PdPtSr₆ (#148); r²SCAN; modulus of rigidity: 10.9 GPa; Young's modulus: 27.5 GPa; Poisson ratio: 0.26; density: 3.98 g/cm3; bulk modulus B: 19.1 GPa; universal anisotropic index: 0.32
IrF5 (C2/c); r²SCAN+rVV10; elastic modulus c46: 1.0 GPa